Calculated properties

formula  system  functional  remark  Li 2s contribution to the orbital occupied by the extra electron at the optimized anion geometry [%]  portion of the geometry-optimised anion's extra-electron orbital falling outside the shells occupied in the free atoms [%]  rms radius of the anion orbital holding the extra electron after geometry relaxation [angstrom]
gaseous Li(OH)  name: hydroxolithium  ωB97M-V//ωB97X-D3(BJ)  more diffuse functions might bind the anion more  70  29  4.0